DFT results

1. single Al atom adsorbed at an A-type, square-microfaceted step of Re(0001): transition-state theory on RPBE with r2SCAN+rVV10's prefactor (remark: the same calculation in r2SCAN+rVV10 missed its lab check on barriers; only a scale, as the barrier is under 3 kT) k_terrace per path for hopping (T = 250 °C) 2.2e+11 s⁻¹, k_terrace per path for hopping (T = 400 °C) 4e+11 s⁻¹